Simulation summary

- Zr3GaSe [Cmcm]: r2SCAN Debye temperature (elastic) 295.3 K
- LaTaN2O [Pbcm], (010) surface, 8.4 Å film: r2SCAN calculated band gap 2.15 eV [measured: bulk LaTaN2O (phase not stated): optical gap = 2.0 eV (powder, diffuse reflectance onset)]